DFT results

When a 2D sheet of W<sub>2</sub>S<sub>3</sub>Te (C2/m) (layer count 2) is calculated with r2SCAN+D3(BJ), the harmonic mean of the directional hole effective masses is 0.735 m_0.

We ran PBEsol on substitutional Ti on the Sn site (TiSn) in fluorite-type Sn<sub>2</sub>Pt (1 in every 16 substituted) (remark: doubtful) and found that its ΔE<sub>sub</sub> is -0.67 eV.

We ran r²SCAN on a neutral vacant K site (VK) (site 1 of 2) in BiNb<sub>2</sub>K<sub>3</sub>O<sub>9</sub> (P-3m1) (30-atom simulation cell, with respect to the elemental phases) and found that its defect formation energy is 5.13 eV.

When InFe<sub>2</sub>Ba<sub>3</sub>O<sub>9</sub> (P-3m1) is calculated with AM05, the density of electronic states g(E) within roughly 0.4 eV on either side of the Fermi level is 0.207 states/eV per atom, the spin polarization near E<sub>F</sub> is 13.89 % and the largest local spin magnetic moment μ<sub>spin</sub> is 2.627 μB.

We ran OFR2 on a neutral N interstitial in PdNiGe (P4/nmm) (24-atom cell, from the pure elements) (remark: doubtful: it includes the strain energy of another functional's geometry) and found that its defect formation energy is 3.48 eV.

We ran HSE06 on La<sub>2</sub>UO<sub>6</sub> (P-3m1) and found that its theoretical direct band gap is 3.591 eV.

When Al<sub>3</sub>AgPt<sub>4</sub>Y<sub>2</sub> (P-4m2) is calculated with PBEsol, the B<sub>0</sub> is 137 GPa.

When a neutral H interstitial in Fr2ZnTe2 (C2/c) (30-atom cell) is calculated with r²SCAN, the total spin magnetic moment of the cell is 1 μB and the largest local spin magnetic moment μ<sub>spin</sub> is 0.697 μB.